Computed values

At the PBEsol level, Nb2O5 (space group Pmm2) shows a D_calc of 5.157 g cm⁻³, an avg. NN distance rNN of 1.907 Å, a lattice constant a of 3.795 Å, a cell length b of 7.301 Å, a lattice parameter c of 6.178 Å and a d_avg (Nb site to first-shell neighbours) of 1.991 Å. As measured, Nb2O5 (phase not stated) has a density of 4.6 g/cm³ (given as specific gravity).
According to PBE+U, Cd4Fe6O13 (space group Fmm2) has a volume of 16.2 Å³/atom.
At the GW (G₀W₀@PBE) level, MgScSe2I (space group No. 119) ([001], [100] shear strain component = +2.25%) shows a calculated smallest valence-to-conduction band gap at the same k-point of 3.224 eV.
According to MACE-MPA-0 (machine-learned potential), FeCoNi6 (space group No. 123) has a volume of 11.1 Å³/atom.
At the PBE level, GaAl2N3 (space group No. 8) (Cm ordering, 44% unlike pairs) (remark: doubtful: it includes the strain energy of another functional's geometry) shows a ΔHf of -1.01 eV/atom.
At the PBE+D3(BJ) level, ordered GaSe0.25S0.75 (space group No. 164) (P-3m1 ordering, 0% unlike pairs) shows a relative energy vs. P3m1 ordering of -0.085 meV/atom.
At the r²SCAN level, α-quartz germanium(IV) oxide (space group No. 154) (at 3 gigapascals) shows a calculated band gap Eg of 4.08 eV. Experiment gives GeO2 (hexagonal, quartz type, P3121) at ambient pressure a band gap of 6.6 eV.
According to MACE-MPA-0 (machine-learned potential), MnVS3 (space group No. 12) (remark: doubtful: it includes the strain energy of another functional's geometry) has a ΔHf of -0.58 eV/atom.
According to GFN1-xTB (tight binding), NbMoSe4 (space group No. 8) has a volume of 18.3 Å³/atom.
According to SevenNet-0+D3(BJ) (machine-learned potential), MgZn6O7 (space group R3m) has an incompressibility of 133 GPa.
According to PET-OMat-S (machine-learned potential), CsRbIn2Cl6 (space group F-43m) (remark: without LO-TO splitting) has a maximum zone-center phonon frequency (no LO-TO splitting) of 247 1/cm.
According to PET-OMat-S (machine-learned potential), Mg2Ag3In3 (space group P-6m2) (+2.4% biaxial strain in the (0001) plane, other dimensions held) has an elastic strain energy of 6.798 meV/atom and a ⟨σ∥⟩ (tension positive) of 2.086 GPa.
At the MACE-MPA-0 (machine-learned potential) level, NbMnCoAl (space group No. 216) shows a ΔHf of -0.35 eV/atom.
According to PBEsol, Ag2ZnSnTe4 (space group Ama2) has a D_calc of 6.028 g cm⁻³, an avg. NN distance rNN of 2.666 Å, a lattice constant a of 8.941 Å, a cell length b of 8.923 Å and a lattice parameter c of 12.57 Å.
At the PBE level, MgCdZn2O4 (space group No. 8) shows an electron effective mass m* of 0.17 m₀.
According to rVV10, ZnSiSe3 (space group No. 8) (at 1.5 gigapascals) has a distance from silicon to the furthest atom in its first coordination sphere of 2.529 Å and a volume change of -5.207 %.
At the r²SCANh level, In3AlAs2P2 (space group No. 38) shows a calculated smallest valence-to-conduction band gap at the same k-point of 1.327 eV.
According to PBEsol, 2H-carborundum (+1.6% equibiaxial strain in (10-10), other strain components zero) has a hole conductivity effective mass (directional harmonic mean) of 0.658 m₀, an elastic strain energy of 8.466 meV/atom and a ⟨σ∥⟩ (tension positive) of 8.729 GPa. Experimentally, unstrained SiC (α, hexagonal, P63mc) has a hole mass of 1 m_e.
According to PBE, Ti3GeO8 (space group No. 65) has a D_calc of 4.552 g cm⁻³, an avg. NN distance rNN of 1.940 Å, a lattice constant a of 6.508 Å, a cell length b of 6.518 Å, a lattice parameter c of 5.921 Å and a ⟨dNN⟩ (Ti site, 6-fold coordination) of 1.973 Å.
According to PBEsol, MgTe (space group Fm-3m) has an average ε∞ of 8.901.
According to PET-OMat-S+D3(BJ) (machine-learned potential), Al4TeSe2S (space group No. 156) has a min. optical phonon freq. at Γ (imag. as negative) of 21.15 1/cm.
According to PBEsol, InB2AlP4 (space group Amm2) (+2% uniaxial strain along [001]) has a distance from boron to the furthest atom in its first coordination sphere of 2.087 Å and a ⟨ε⊥⟩ of -0.576 %.
According to PET-OMAD-S (machine-learned potential), a sheet of WMoO6 (+1% uniaxial strain in its plane, at right angles to a shortest lattice vector) has an elastic strain energy of 0.796 meV/atom and a uniaxial membrane stress (negative in compression) of 1.233 N/m.
According to LDA, D022 TaNi3 (space group I4/mmm) has an average DOS within approximately ±0.2 eV of the Fermi level of 0.384 states/eV per atom and an average band velocity magnitude at EF of 4.303 10⁵ m/s.
According to PET-OMAD-S (machine-learned potential), HfW3C2 (space group No. 194) has a ΔHf of 0.07 eV/atom.
At the SevenNet-0 (machine-learned potential) level, a sheet of ordered In0.5Ga0.5O shows an in-plane ⟨Y2D⟩ of 56.42 N/m.
According to PBE+D3(BJ), Nb2SSe2Te (space group No. 156) (-0.5% biaxial strain parallel to (0001)) has an average DOS within approximately ±0.2 eV of the Fermi level of 0.965 states/eV per atom, an elastic strain energy of 0.761 meV/atom and a ⟨σ∥⟩ (tension positive) of -0.900 GPa.
At the r²SCAN level, Ba2ZrTiO6 (space group No. 123) (+2% equibiaxial strain in (110), other strain components zero) shows an avg. NN distance rNN of 2.214 Å, a shortest center-to-vertex distance in the Ti coordination polyhedron of 1.977 Å and a distance from titanium to the furthest atom in its first coordination sphere of 2.105 Å.
At the MS2 level, LaO (space group Fm-3m) shows a volume of 16.8 Å³/atom.
According to r²SCAN, KInF4 (space group I-4m2) has a D_calc of 3.843 g cm⁻³, an avg. NN distance rNN of 2.109 Å, a lattice constant a of 7.806 Å, a lattice parameter c of 3.260 Å and a ⟨dNN⟩ (In site, 4-fold coordination) of 2.012 Å.
According to Stillinger-Weber (force field), Cd3Zn3S5Te (space group No. 156) has a polycrystalline shear modulus in the Voigt-Reuss-Hill approximation of 38.17 GPa, a Hill Young's modulus EH of 99.15 GPa, an elastic stiffness constant C11 of 147.1 GPa, an elastic stiffness constant C12 of 59.81 GPa, an elastic stiffness constant C13 of 49.73 GPa and an elastic stiffness constant C33 of 129.7 GPa.
According to HSE06@PBE, ordered Mg0.75Zn0.25O (space group No. 221) (-0.8% biaxial strain parallel to (001)) has a calculated band gap Eg of 4.01 eV.